Computed values

Crystal; Symmetry; Functional; Remark; Energy of mixing from CsRbZrF6 and KRbZrF6 in the P-3m1 structure [meV/atom]
CsKRb2Zr2F12; P3m1; DFT (LDA); doubtful: it includes the strain energy of another functional's geometry; 1.976